formula; symmetry; system; functional; result
CoMgO2; #166; -; PET-OMat-S (machine-learned potential); "elastic constant C44 95.40 GPa; VRH Poisson's ratio 0.214; polycrystalline longitudinal sound velocity 7.542 km s⁻¹; isotropic aggregate V_S 4.551 km s⁻¹; Debye temperature from elastic wave velocities 702.8 K"
Hf2N6TaZr3; #156; -; DFT (PBE); DOS within ~0.4 eV of E_F 0.292 states/eV per atom
AsCuF4; #65; P = 12 GPa; RPBE; "DOS within ~0.2 eV of E_F 0.595 states/eV per atom; maximum spin magnetic moment on a single atom 0.001 μ_B"
CsLaMoO5; #129; P = 9 GPa; PET-MAD-S 1.6 (machine-learned potential); mean atomic volume 15.8 Å3/atom